{"compound": "AlPO4 (0 1 1) surface", "space_group": "Imma", "method": "DFT-r2SCAN", "surface energy [J/m^2]": 0.5}
{"compound": "Fe5Co3Ni2 (0 0 1) surface", "space_group": "P4/mmm", "method": "DFT-r2SCAN", "surface energy [J/m^2]": 2.4}